Computed values

| Crystal | System | Theory | Remark | Eth (thermochemical, 0 K) [eV] |
|---|---|---|---|---|
| gas-phase dissociative electron attachment e⁻ + BCl(OMe) → BCl + OCH3⁻ | - | B2GP-PLYP-D3(BJ)//ωB97X-D3(BJ) | not checked against measurements | 2.75 |
| the gas-phase ion-pair formation e⁻ + WOCl2 → WCl2⁺ + O⁻ + e⁻ | - | CCSD(T)//ωB97X-D3(BJ) | not checked against measurements; some of this molecule's thresholds have a large triples correction; a ground state's spin is unsure | 14.30 |
| dissociative attachment of a free electron to Mo(O)H (gas phase, products MoO⁻ and H) | - | r²SCAN-D4//ωB97X-D3(BJ) | not checked against measurements; a ground state's spin is unsure | 2.00 |
| dissociative electron ionisation of isolated GaCl2(PH3) (products: GaCl2, PH3⁺, 2 e⁻) | - | r²SCAN-D4//ωB97X-D3(BJ) | not checked against measurements | 10.19 |
| the gas-phase dissociative electron attachment e⁻ + WClBr2 → WClBr + Br⁻ | - | B2GP-PLYP-D3(BJ)//ωB97X-D3(BJ) | not checked against measurements; a ground state's spin is unsure | 0.69 |
| process YF2(g) + e⁻ → YF(g) + F⁺(g) + 2e⁻ | - | PBE0-D3(BJ)//ωB97X-D3(BJ) | not checked against measurements | 23.80 |
| gas-phase dissociative ionization e⁻ + SnMe2(OMe)2 → SnMe(OMe)2 + CH3⁺ + 2 e⁻ | - | B2GP-PLYP-D3(BJ)//ωB97X-D3(BJ) | not checked against measurements | 12.61 |
| gas-phase dissociative electron attachment e⁻ + AlHEt2 → AlHEt + C2H5⁻ | - | CCSD(T)//ωB97X-D3(BJ) | not checked against measurements | 3.49 |
| gas-phase dissociative ionization e⁻ + SiCl3(dmp) → SiCl3⁺ + dmp + 2 e⁻ | dmp: 3-dimethylaminopropyl | PBE0-D3(BJ)//ωB97X-D3(BJ) | not checked against measurements | 11.73 |
| electron-impact ion-pair formation from gas-phase B(NH2) giving B⁺ + NH2⁻ | - | CCSD(T)//ωB97X-D3(BJ) | not checked against measurements | 13.01 |
| gas-phase dissociative ionization e⁻ + CuH(acac) → CuH⁺ + acac + 2 e⁻ | acac: acetylacetonato | r²SCAN-D4//ωB97X-D3(BJ) | not checked against measurements | 12.39 |
| gas-phase ion-pair formation e⁻ + GaMe2(NMe2) → GaMe(NMe2)⁺ + CH3⁻ + e⁻ | - | r²SCAN-D4//ωB97X-D3(BJ) | not checked against measurements | 9.35 |
| the gas-phase dissociative ionization e⁻ + SiCl2(OiPr) → SiCl(OiPr) + Cl⁺ + 2 e⁻ | - | CCSD(T)//ωB97X-D3(BJ) | not checked against measurements | 15.54 |
| gas-phase electron-impact dissociative ionization e + SiHFI → SiHF⁺ + I + 2e | - | CCSD(T)//ωB97X-D3(BJ) | not checked against measurements | 11.29 |
| gas-phase ion-pair formation e⁻ + GeH2MeCl → GeH2Cl⁻ + CH3⁺ + e⁻ | - | CCSD(T)//ωB97X-D3(BJ) | not checked against measurements | 10.91 |
| gas-phase dissociative ionization e⁻ + AlH(iPr) → AlH⁺ + iPr + 2 e⁻ | - | CCSD(T)//ωB97X-D3(BJ) | not checked against measurements | 9.78 |
| gas-phase dissociative ionization e⁻ + norbornadiene → C7H7⁺ (SMILES C1=CC2C=C[C]1C2) + H + 2 e⁻ | parent molecule: bicyclo[2.2.1]hepta-2,5-diene | ωB97M-V//ωB97X-D3(BJ) | - | 11.83 |
| gas-phase ion-pair formation e⁻ + Ru(allyl)(cod) → Ru(allyl)⁻ + cod⁺ + e⁻ | cod: 1,5-cyclooctadiene | r²SCAN-D4//ωB97X-D3(BJ) | not checked against measurements; a ground state's spin is unsure; lacks the spin-orbit correction | 11.14 |
| the gas-phase dissociative electron attachment e⁻ + SnCl(OH)3 → Sn(OH)3 + Cl⁻ | - | B2GP-PLYP-D3(BJ)//ωB97X-D3(BJ) | not checked against measurements | 0.17 |
| gas-phase dissociative electron attachment e⁻ + Rh(allyl)(CO)2 → Rh(CO)2⁻ + allyl | - | r²SCAN-D4//ωB97X-D3(BJ) | not checked against measurements | 0.94 |
| gas-phase dissociative ionization e⁻ + C3H8 → nPr⁺ (rearranged) + H + 2 e⁻ | parent molecule: propane | r²SCAN-D4//ωB97X-D3(BJ) | - | 11.31 |
| gas-phase ion-pair formation e⁻ + MeSH → CH3⁺ + SH⁻ + e⁻ | parent molecule: methanethiol | PBE0-D3(BJ)//ωB97X-D3(BJ) | not checked against measurements | 10.91 |
| gas-phase electron-impact dissociative ionization e + POBr2 → PBr2⁺ + O + 2e | - | r²SCAN-D4//ωB97X-D3(BJ) | not checked against measurements | 13.49 |
| fragmentation of gaseous ZnF(NH2) into ZnF and NH2⁻ upon electron capture | - | B2GP-PLYP-D3(BJ)//ωB97X-D3(BJ) | not checked against measurements | 2.83 |
| dissociative electron attachment to gas-phase CS producing C⁻ and S | - | ωB97M-V//ωB97X-D3(BJ) | not checked against measurements | 6.02 |
| reaction PCl2Br(g) + e⁻ → PCl2(g) + Br⁻(g) | - | ωB97M-V//ωB97X-D3(BJ) | not checked against measurements | -0.65 |
| gas-phase dissociative ionization e⁻ + c-C4H2F4 → C4H2F3⁺ (SMILES F[C]1C=CC1(F)F) + F + 2 e⁻ | parent molecule: 3,3,4,4-tetrafluorocyclobutene | r²SCAN-D4//ωB97X-D3(BJ) | - | 12.71 |
| electron-induced heterolytic cleavage GeH3(NCO) → GeH2(NCO)⁺ + H⁻ in the gas phase | - | B2GP-PLYP-D3(BJ)//ωB97X-D3(BJ) | not checked against measurements | 10.70 |
| gas-phase ion-pair formation e⁻ + GeCl3(acac) → GeCl2(acac)⁺ + Cl⁻ + e⁻ | acac: acetylacetonato | r²SCAN-D4//ωB97X-D3(BJ) | not checked against measurements | 5.83 |
| gas-phase reaction e + PH(CF3) → P(CF3)⁺ + H + 2e with rearrangement of the fragment ion | - | B2GP-PLYP-D3(BJ)//ωB97X-D3(BJ) | not checked against measurements | 11.38 |
| dissociative attachment of a free electron to SiHCl2I (gas phase, products SiCl2I⁻ and H) | - | B2GP-PLYP-D3(BJ)//ωB97X-D3(BJ) | not checked against measurements | 0.67 |
| gas-phase dissociative ionization e⁻ + Hdmamp → CH3C(CH2)(CH3)OH⁺ (rearranged) + NMe2 + 2 e⁻ | parent molecule: 1-dimethylamino-2-methyl-2-propanol | PBE0-D3(BJ)//ωB97X-D3(BJ) | - | 9.00 |